With one-shot HSE06 on r2SCAN+rVV10 orbitals and geometries, we obtain for a freestanding ZrO2 membrane with (001) faces and 6 cation layers, derived from the polar oIII polymorph (Pca2_1) (polar axis ∥ c, per 1×2 cell of 53 Å²: 2 OH⁻ on the positive face, 2 H⁺ on the negative face, 1 Be-for-Zr substitutions, 1 O vacancy, with Be in the surface cation layer at the positive end of the polarization) (remark: the same calculation in r2SCAN+rVV10 missed its lab check; includes a lasting rearrangement of the host; includes a rearrangement of a face with the dopants in the middle) a segregation energy of beryllium relative to the middle of the film, negative if favourable of -0.363 eV per Be.
With r2SCAN on r2SCAN+rVV10 geometries, we obtain for a free-standing (-111) film of 6 cation layers cut from monoclinic (P21/c) Hf0.5Zr0.5O2 (Hf and Zr in alternate planes, bare, doped with 1 Be for Hf and 1 O vacancy per 44 Å² cell, dopants in the second cation layer) (remark: the same calculation in r2SCAN+rVV10 missed its lab check; includes a move of the O vacancy to the surface) a segregation energy of beryllium relative to the middle of the film, negative if favourable of -0.538 eV per Be.